interstitial H in a-InGaZnO₄ cooled at a rate of 3 K ps⁻¹, sample #1 (168 atoms), Fermi level at the CBM, relative to ½H₂ | DD-PBE0 (remark: a learned potential made the glass; the activation energy is too high, to judge by measurements; corrected for the glass's own relaxation) | E_f + E_m (lowest formation energy, long-range migration barrier), q = +1 0.81 eV